clean amorphous Al2O3 surface, surface Al atom (bonded to 4 O, and to O of the adsorbate; 2.4 Å below the adsorbate-free surface's top heavy atom) beside intact adsorbed H2O, at a coverage of 0.90/nm²; r²SCAN ΔSCF on r²SCAN+rVV10 geometries (remark: one small patch, and a learned potential made the glass; at best metastable, as a reacted form is lower); Al 2p3/2 relative binding energy (substrate line set to zero) 0.37 eV; initial-state contribution to the Al 2p3/2 core-level shift relative to the substrate peak 0.21 eV; final-state relaxation term in BE(Al 2p3/2) − BE(substrate Al 2p3/2) 0.16 eV